Computed values

When a 5-layer stack of MoS2 in AbA BcB AbA BcB CaC stacking (sites lettered from the bottom, anions in capitals) is calculated with r²SCAN+rVV10 (remark: not checked against measurements), the site-averaged electrostatic potential difference φ_5 − φ_4 (layers indexed bottom to top) is -62.5 mV and the transferred electron density Δn from layer 4 (lower) to layer 5 (upper) is 1.78 ×10¹² cm⁻².
When Pd2Si (palladium silicide) in P-62m (0.2 atomic percent excess silicon) is calculated with PBEsol + dilute-defect thermodynamics (remark: the same calculation in r2SCAN missed its lab check on diffusion in compounds; a lower path may exist; may depend on the cell's size; the crystal distorts easily, so it may depend on the cell), the Q_eff for c-axis diffusion via divacancies at 300 °C, E_f + Em is 3.64 eV.
We ran transition-state theory on RPBE//r²SCAN+rVV10 on the etch step *PH + HBr(g) → Br (on 2 In) + *PH-H (HBr splitting its H-Br bond) on InP(100)-(2×2), ending in P dimers with one H each (1.39 nm^2 surface supercell) (remark: not checked against measurements) and found that its log10 of the rate per vacant site in s⁻¹ for barrier crossing from the gas phase, 1 Torr and 25 °C is -6.0, its log10 of the rate per vacant site in s⁻¹ for barrier crossing from the gas phase, 1 Torr and 250 °C is -2.2 and its log10 of the rate per vacant site in s⁻¹ for barrier crossing from the gas phase, 1 Torr and 600 °C is 0.0.
When Pt on Ti's site at the I2 stacking fault on (0001) in Ti in P63/mmc is calculated with RPBE on r²SCAN geometries (remark: not checked against measurements), the segregation energy at the site closest to the fault plane (negative = bound) is -0.160 eV and the segregation energy at the lowest-energy site near the fault (negative = bound) is -0.201 eV.
When a free-standing 0.61 nm thick (001) film of TiAl in P4/mmm (indices of the four-atom cell, 3 atomic layers, both faces Al-terminated, 300 K, current along [1-10], by projection on atomic spheres) is calculated with r²SCAN, the G_layer/G_total (ballistic, layer 1 from the top, Al) is 10.8 % and the G_layer/G_total (ballistic, layer 2 from the top, Ti) is 78.4 %.
We ran r²SCAN on Li2CdSn in Fm-3m (remark: the lattice has imaginary phonons at 295 K in one or more functionals) and found that its lattice parameter a is 6.678 Å.
We ran r²SCAN on B on Si's site next to interstitial H in alpha-quartz SiO2 in P3221 (charge 0, C1 symmetry, local vibrational mode: the 4th highest of 7, a bend or wag of H across its bond to O, in a phonon gap) (remark: its lab check passed, but had no case like this) and found that its harmonic frequency is 991 cm^-1.
When gaseous MoCl(OMe)⁺ (quartet, cation of: chloro(methoxo)molybdenum) is calculated with ωB97X-D3(BJ), the net Hirshfeld charge on the Mo atom is 0.94 e, the net Hirshfeld charge on the Cl atom is -0.05 e, the Hirshfeld partial charge on the methoxido ligand is 0.11 e, the Hirshfeld spin density on Mo is 2.92, the Hirshfeld spin density on Cl is 0.07 and the Hirshfeld spin density on the methoxy group is 0.01.
When OH⁻-mediated Ge–Si bond scission in the SiGe model cluster Ge(SiH3)2F-SiH3 in water (associative pathway, 3 additional explicit waters, etchant concentration 1 mol/L) is calculated with ωB97M-V/SMD//B3LYP-D4 (remark: this method missed its lab check), the relative Gibbs energy of the post-reaction complex (25 °C, separated reactants as zero) is -23.8 kJ mol⁻¹.
We ran r²SCAN+rVV10 on non-polar orthorhombic (Pbcn) HfO2 with Si on 12.5% of the cation sites, with the dopants filling adjacent cation planes in turn, normal to the polar phase's a axis (σ = 0, Hf28Si4O64 supercell) and found that its effective coordination number (ECN) of Si is 5.2, its average first-shell bond length of Si is 1.782 Å, its effective coordination number (ECN) of Hf is 5.8, its average first-shell bond length of Hf is 2.077 Å, its effective coordination number (ECN) of O is 2.7 and its average first-shell bond length of O is 2.014 Å.
When the Be + Hg system (two neutral atoms in free space) (lowest-energy state found, zero impact parameter, as a function of c.m. collision energy) is calculated with scalar-relativistic PBE0 (remark: not checked against measurements), the minimum internuclear distance at a collision energy of 1000 eV is 0.4004 Å and the minimum internuclear distance at a collision energy of 3000 eV is 0.256 Å.
When the reaction Pt(CH2)(CH3)(cod)* → Pt(CH3)(cod)* + CH2* on Si-terminated PtSi(011) (axes b < a < c) (cod: 1,5-cyclooctadiene) is calculated with r²SCAN+rVV10//rev-vdW-DF2 (remark: this method puts whole depositions too far uphill), the energy change of the surface reaction, each species adsorbed on its own is 0.31 eV.
We ran HSE06 on r²SCAN geometries on an ordered alloy with In on 1 of 8 Al sites in AlN (aluminum nitride) in P6_3mc (WZ structure, P3m1 Al7InN8 cell, charge state q = 0, tension ∥ [0001], other σij = 0) (remark: not checked against measurements; earlier instabilities weren't tested) and found that its estimated ideal tensile strength σ_ideal at the r2SCAN peak-stress strain is 36.6 GPa.
We ran ωB97X-D3(BJ) on gaseous Sc(SiH3)3⁻ (doublet, anion of: tris(silyl)scandium) and found that its zero point energy (ZPE) is 1.866 eV.
When gaseous AlMe(OMe) (name: methoxo(methyl)aluminium) is calculated with ωB97M-V without VV10//ωB97X-D3(BJ) (remark: not checked against measurements), the mean static electronic polarisability is 10.6 Å^3.
We ran r²SCAN on As substituting for Si at the Σ5 (310)[001] symmetric tilt grain boundary in diamond-cubic Si (most stable site, charge +1, one solute atom per 0.94 nm²) (remark: no finite-size charge correction) and found that its distance between the arsenic solute and its closest silicon neighbor is 2.39 Å and its V_Vor(As solute) is 21.7 Å^3.
When the reaction As-As + H2O → As-OH + H-As of one molecule with one As-As bond in non-crystalline As2Se3 (at one 2.55 Å bond picked as typical, with the attacked As bonded to 2 Se and 1 As, and the leaving As to 2 Se and 1 As at angles of 101° and 103° to the bond) is calculated with r²SCAN+rVV10 (remark: barely checked against measurements; a learned potential made the glass; probably about 0.2 eV too low, to judge by coupled cluster on molecules; the attacked bond doesn't fully break), the transition-state energy relative to the gas-phase molecule and pristine glass is 1.87 eV and the Ea (from the molecule's lowest state next to the bond) is 2.52 eV.
When the decomposition step of surface-bound cyclic CH2CH2CHCHCH2CHCHCH to cyclic CCH2CH2CHCHCH2CHCH plus adsorbed H on Rh(211) is calculated with harmonic transition-state theory on optB88-vdW//rev-vdW-DF2 (remark: the same calculation in rev-vdW-DF2 missed its lab check on barriers), the log10 of the forward rate constant in s⁻¹ at 200 °C is 8.9, the log10 of the forward rate constant in s⁻¹ at 300 °C is 9.6, the log10 of the forward rate constant in s⁻¹ at 400 °C is 10.1 and the log₁₀(k_−1/s⁻¹), reverse step, per site with θ = 1 for each reacting adsorbate, T = 300 °C is 7.0.
When ABC-type thermal NiAl ALD on Al/Ni-terminated NiAl(110) (A = NiCl2, B = Al(N(CH3)2)3, C = H2) (doses: 10 Pa for 2 s then 100 Pa for 10 s then 100 Pa for 10 s, with 5 s purges) is calculated with a mean-field microkinetic model on RPBE//rev-vdW-DF2 (worse than guessing on published processes) (remark: this model missed its lab check; growth from the precursor alone may be false; self-limited growth, off the film's composition), the net growth per cycle (GPC) of Al at 100 °C is 0.00 atoms/nm², the net growth per cycle (GPC) of Ni at 100 °C is 4.3 atoms/nm², the net growth per cycle (GPC) of Al at 200 °C is 0.00 atoms/nm², the net growth per cycle (GPC) of Ni at 200 °C is 4.3 atoms/nm², the net growth per cycle (GPC) of Al at 300 °C is 0.057 atoms/nm² and the net growth per cycle (GPC) of Ni at 300 °C is 4.1 atoms/nm².
When the reaction MoCl5 → MoCl4* + Cl* at a full inhibitor layer of butanethiol (bound by BuSH → C4H9S* + ½ H2; 5.6 per nm²), less one molecule per cell, on bare TiN(100) (1.78 nm² cell, gas at 10 Pa) is calculated with transition-state theory on rev-vdW-DF2//r²SCAN+rVV10 (remark: not checked against measurements; from a constrained structure, not a true saddle; other bonds change too; the adsorbed precursor is ionized, so this holds only at about one per cell; the inhibitors move aside, over an unknown barrier; the reference layer relaxed to a lower form; the top may be a constrained point on the way into the layer; with estimated vibrations), the log₁₀ of the net reaction rate per surface site (s⁻¹) at 250 °C, side reactions ignored is -7.4, the log₁₀ of the net reaction rate per surface site (s⁻¹) at 400 °C, side reactions ignored is -6.0 and the log₁₀ of the net reaction rate per surface site (s⁻¹) at 550 °C, side reactions ignored is -5.0.
When the reaction Al(EtCp)(CH3)2* → Al(CH3)2* + (EtCp)* on Al-terminated RuAl(100) is calculated with rev-vdW-DF2 (remark: this method puts whole depositions too far uphill), the energy change of the surface reaction, each species adsorbed on its own is 0.19 eV.
We ran LAK ΔSCF on r²SCAN geometries on an O atom (neighbours In at 2.07 Å (which has 5 O), In at 2.10 Å (5 O), In at 2.24 Å (6 O), In at 2.33 Å (6 O)) in amorphous indium gallium zinc oxide with an atomic ratio of In:Ga:Zn = 3:1:1 (defect-free quenched configuration #1) (remark: not checked against measurements; a learned potential made the glass) and found that its O 1s core-level binding energy shift relative to the O average in the defect-free film is 0.03 eV.
We ran r²SCAN+rVV10 on Cu3/Ag(111) (energetically best mounded or standing shape) and found that its shortest Cu-Cu distance in the cluster is 2.30 Å, its min. distance to a surface silver atom is 2.55 Å, its total Bader charge of the cluster is 0.10 e, its Hirshfeld net spin population N↑ − N↓ of the cluster is 0.0 μB and its cluster–support adhesion energy, E_adh (gas-phase cluster fixed in the adsorbed geometry as reference, positive for binding) is 4.34 eV.
We ran r²SCAN+rVV10 on a freestanding (111)-oriented ZrO2 thin film 5 cation layers thick, cut from the ferroelectric orthorhombic Pca2_1 phase (polar c axis, F⁻ adsorption on the positive face and F-for-O substitution on the negative face, 1 of each per 46 Å² surface cell) (remark: not checked against measurements) and found that its surface formation energy (mean of both faces, relative to the crystal and free HF and H2O at 0 K) is 1.0 J/m^2, its energy measured from bulk monoclinic (P21/c) and reservoirs of free HF and H2O at 0 K is 319.5 meV per cation, its parent-crystal ΔE vs. bulk monoclinic (P21/c) is 34.8 meV per cation, its energy change relative to the clean slab per surface charge pair added, with HF uptake and H2O release (negative if favourable) is -3.382 eV, its vacuum level step across the film (positive-polarization side minus negative-polarization side) is 0.35 eV and its Δ(E_vac − E_VBM) relative to the bare film (bulk VBM, mean of the two faces) is -0.08 eV.
We ran r²SCAN+rVV10//rev-vdW-DF2 on the reaction Ru(tmm)(CO)3(g) + SiH4(g) → RuSi(s) + 2 C2H4(g) + 3 CO(g) + H2(g) (tmm: trimethylenemethane) (remark: this method missed its lab check, putting depositions too far uphill) and found that its reaction energy from total electronic energies is 1.40 eV, its thermodynamic driving force as ΔG of reaction at 200 °C, each gas at 1 bar is -1.50 eV, its thermodynamic driving force as ΔG of reaction at 300 °C, each gas at 1 bar is -2.08 eV and its thermodynamic driving force as ΔG of reaction at 400 °C, each gas at 1 bar is -2.65 eV.
When the gas-phase reaction Rh(dmap)3 → Rh(dmap)2 + dmap (dmap: 1-dimethylamino-2-propoxo) is calculated with ωB97M-V//PBE0-D3(BJ) (remark: not checked against measurements), the enthalpy of bond dissociation at 298 K is 203.4 kJ mol⁻¹, the ΔG_rxn at 298 K and 1 bar is 125 kJ mol⁻¹, the ΔG_rxn at 500 K and 1 bar is 72 kJ mol⁻¹ and the ΔG_rxn at 700 K and 1 bar is 21 kJ mol⁻¹.
We ran ωB97M-V//ωB97X-D3(BJ) on ion-pair production in the gas phase (e + MoCl2(CO) → MoCl(CO)⁺ + Cl⁻ + e) (remark: not checked against measurements; a ground state's spin is unsure) and found that its thermochemical threshold at 0 K is 7.93 eV.
When an O atom (bonded to 4 Hf at 2.10 to 2.27 Å; 5.4 Å into the orthorhombic HfO2 from the interface) in a stack of o-phase HfO2(100) on an amorphous Al2O3 layer is calculated with HSE06 ΔSCF (remark: atoms' shifts narrowly missed their lab check; one small model of the interface), the ΔBE(O 1s) vs. the o-HfO2 interior mean is 0.24 eV.
We ran rev-vdW-DF2 on the reaction Al(N(CH3)2)(iPr-amd)* → Al(N(CH3)2)* + iPr-amd* on Al/Co-terminated CoAl(110) (iPr-amd: N,N'-diisopropylacetamidinate) (remark: this method puts whole depositions too far uphill) and found that its energy change of the surface reaction, each species adsorbed on its own is 0.35 eV.
We ran LAK + Boltzmann transport with a constant mean free path on LaAuCd in P-62m (at the r2SCAN equilibrium geometry) (remark: not checked against measurements) and found that its transverse orbital magnetoresistance Δρ/ρ at Bλ = 100 T nm (averaged over three axes) is 2.0 %, its transverse orbital magnetoresistance Δρ/ρ at Bλ = 1000 T nm (averaged over three axes) is 55 %, its longitudinal orbital MR (three-axis average, field × mean free path = 100 T nm) is 0.91 % and its longitudinal orbital MR (three-axis average, field × mean free path = 1000 T nm) is 17 %.
When adsorbed atomic S on pristine Ir(111) (adsorption density 0.98 nm⁻²) is calculated with r²SCAN on r²SCAN+rVV10 geometries, the work function after adsorption is 5.47 eV.
When the reaction In* + 3 F* + 3 HCl(g) → In vacancy + InCl3(g) + 3 HF(g) at a top In atom (originally bonded to 3 O and 3 F) on F-covered bixbyite In2O3(111) with 3.4 F atoms per nm² (1.78 nm^2 surface supercell) is calculated with RPBE//r²SCAN+rVV10 (remark: r2SCAN+rVV10 missed its lab check on which materials etch), the net reaction energy per atom removed is 2.20 eV.